Computed values

Q: What does DFT-r2SCAN give for Cs2Ac2Ta3NbO14 (P4mm, no. 99)?
A: The density ρ is 7.43 g cm⁻³, the E_compound − E_competing phases is -2 meV per atom and the cohesive energy is 6.74 eV atom⁻¹.